{"compound": "gallium nitride", "space_group": "P-6m2", "method": "GFN1-xTB (tight binding)", "energy relative to wurtzite [meV per atom]": 589.8}
{"compound": "hexagonal boron nitride", "system": "biaxially strained by +3% in the (0001) plane", "observed": "unstrained BN (hexagonal (h-BN), P63/mmc): a = 2.5, c = 6.6 Å; unstrained BN (hexagonal, P63/mmc): density 2.25 g/cm³ (theoretical)", "method": "r2SCAN+rVV10", "cell length a [Å]": 2.576, "lattice parameter c [Å]": 6.573, "volumetric mass density [g/cm³]": 2.181, "average nearest-neighbor distance [Å]": 1.487, "distance from nitrogen to the closest atom in its first coordination shell [Å]": 1.487, "maximum first-shell N–neighbour separation r_max [Å]": 1.487}
{"compound": "CuSn2CdO4", "space_group": "Pm", "method": "DFT (LDA)", "mean atomic volume [A^3/atom]": 16}
{"compound": "Cr3Se4", "space_group": "C2/m", "system": "ferromagnetic configuration", "method": "revTPSS", "mean atomic volume [A^3/atom]": 19}
{"compound": "Ga2SeS", "system": "2D sheet", "method": "DFT-PBE", "remark": "doubtful", "ionisation energy [eV]": 5.9}
{"compound": "tetragonal ZrOS", "space_group": "P4/nmm", "method": "GW (G0W0@PBE)", "calculated direct gap E_g,dir [eV]": 1.796}
{"compound": "orthorhombic Cu2GeSe3", "space_group": "Imm2", "system": "+1% biaxial strain in the (001) plane", "method": "MS2", "DOS within ~0.2 eV of E_F [states/eV per atom]": 0.140}
{"compound": "HfNiSi2", "space_group": "P4/mmm", "system": "in the TiNiSi2 lattice", "method": "DFT (r2SCAN)", "net magnetic moment μ [μB per atom]": 0.0}